- W2Re3S6Se4 (Cm): r2SCAN+D3(BJ) d$_{min}$(Se–first shell) 2.465 Å, first-shell Se bond distance (max.) 2.591 Å
- orthorhombic O6 Si2 Sn1 (C222), biaxially strained by -1.2% in the (001) plane: HSE06@PBE theoretical smallest valence-to-conduction band gap at the same k-point 5.179 eV
- tetragonal calcium thioaluminate (I422), +1.6% axial strain along [100] at fixed cross-section: r²SCAN direction-averaged hole mass m$_h$ (harmonic mean) 1.186 mₑ, strain-induced change in total energy 0.791 meV per atom, axial stress under uniaxial loading (tensile positive) 0.855 GPa
- CsHgTlCl6 (P312), +3% uniaxial strain along [11-20]: HSEsol theoretical smallest valence-to-conduction band gap at the same k-point 3.215 eV
- tetragonal Bi2 Ge1 In4 Te1 (I-42m): PBEsol G$_H$ 16.27 GPa, E$_{VRH}$ 42.76 GPa, elastic stiffness coefficient c$_{11}$ 52.41 GPa, elastic stiffness coefficient c$_{12}$ 31.35 GPa, elastic stiffness coefficient c$_{13}$ 30.95 GPa, elastic stiffness coefficient c$_{33}$ 53.76 GPa
- rhombohedral titanium manganese sulfide (Ti$_3$MnS$_6$) (R-3): MACE-MPA-0 (machine-learned potential) elastic stiffness coefficient c$_{44}$ 37.53 GPa, ν (Hill average) 0.173, polycrystalline longitudinal elastic wave velocity v$_l$ 5.684 km/s, polycrystalline transverse sound velocity 3.575 km/s, Debye characteristic temperature from elastic data 446.0 K
- TlAlW2O8 (P-3m1): EV93 median of the optical transition energies 7.985 eV
- cubic trimanganese silicide (Fm-3m), biaxially strained by -0.5% in the (001) plane: PBEsol+DMFT highest long-lived on-site d-electron moment in the paramagnetic (PM) phase 2.184 Bohr magnetons, maximum short-time (τ = 0) d-shell moment 2.674 Bohr magnetons
- rhombohedral Nb$_2$Ru$_3$Sn$_2$ intermetallic (R3m): r²SCAN heat of formation -0.4 eV/atom
- tetragonal lanthanum neodymium tin oxide (LaNd$_2$SnO) (P4/mmm), (001)-plane biaxial strain: +2%, cell clamped out of plane: HSE06 ⟨σ$_∥$⟩ (tension positive) 3.153 GPa
- SrRhPdO6 (P312): r²SCAN N(E) within ~0.2 eV of E$_F$ 0.097 states/eV per atom, spin polarization near E$_F$ -76.39 %, maximum local spin moment 1.262 Bohr magnetons
- hexagonal B1 Fe6 Si2 (P-62m), biaxially strained by -1.5% in the (0001) plane: HSE06 magnetization M 1.6 Bohr magnetons per atom